Simulation summary

When Nb<sub>3</sub>TeAt<sub>7</sub> (P3m1) is calculated with r2SCAN+rVV10, the E<sub>f</sub> is -0.44 eV atom⁻¹. When ReFr<sub>2</sub>Br<sub>6</sub> (Fm-3m) is calculated with r2SCAN+rVV10, the calculated direct band gap is 1.89 eV and the calculated E<sub>gap</sub> with SO coupling is 1.70 eV.